ZnAs2F12 (No. 2) (pressure: 1.5 GPa) was studied in rev-vdW-DF2 (remark: doubtful), where its harmonic average of the effective mass of holes over crystal directions equals 4.404 m_0. MnGeCl4 (No. 12) was studied in r2SCAN+rVV10, where its mean atomic volume equals 23.9 Å³/atom. Ni3GeTe2 (No. 194) was studied in vdW-DF3-opt2, where its mean atomic volume equals 18.0 Å³/atom. Within HSE06+D3(BJ), Ag2S3 (No. 166) is found to have a mean atomic volume of 16.8 Å³/atom. Sn2ZrS4Te2 (No. 164) (-0.75% [11-20] uniaxial strain) was studied in r2SCAN+rVV10, where its mean atomic volume equals 26.0 Å³/atom. Within PET-OMAD-S+D3(BJ) (machine-learned potential), C18H12Br4 (No. 2) is found to have a mean atomic volume of 11.9 Å³/atom. Y3Mn2In3 (No. 189) was studied in PBEsol, where its mean atomic volume equals 22.8 Å³/atom. ZrTaRu2 (No. 123) (+1.2% [100] uniaxial strain) was studied in HSE06, where its mean atomic volume equals 16.5 Å³/atom. TiRuAl2 (No. 216) was studied in HSE06, where its mean atomic volume equals 14.1 Å³/atom. An ultrathin sheet of Sn3S4Se2 (in-plane ε_xx = ε_yy = +1.5%) was studied in HSE06@PBE, where its theoretical E_g equals 1.76 eV. CoPd5 (No. 155) (biaxially strained by -2% in the (0001) plane) was studied in LDA, where its average DOS within approximately ±0.2 eV of the Fermi level equals 1.343 states/eV per atom, its spin polarisation in the vicinity of the Fermi level equals -55.07 % and its highest spin moment of any atom equals 2.076 μB. PtCu3 (No. 25) (-3% [010] uniaxial strain) was studied in PBEsol, where its lattice parameter along the a axis equals 2.802 angstrom, its b lattice parameter equals 4.086 angstrom, its unit-cell edge length c equals 4.330 angstrom, its crystal density equals 12.92 g cm⁻³, its average nearest-neighbor distance equals 2.536 angstrom and its d_min(Cu–first shell) equals 2.532 angstrom. RuCoNi2 (No. 44) (+0.75% [001] uniaxial strain) was studied in PBEsol+DMFT, where its largest persistent d-electron local moment in the paramagnet equals 0.804 μB, its largest instantaneous d-electron local moment equals 1.631 μB and its mass enhancement m*/m equals 2.010. Ca6In2O (Fm-3m) was studied in SCAN+rVV10 (remark: doubtful: it includes the strain energy of another functional's geometry), where its enthalpy of formation equals -1.05 eV per atom. 2H delafossite copper(I) aluminate was studied in WC, where its theoretical E_g equals 1.92 eV. Within HSE06, manganese mononitride (No. 139) ((001) plane strained biaxially by +2%, remaining dimensions unchanged) is found to have a net magnetization of 0.00 Bohr magnetons per atom.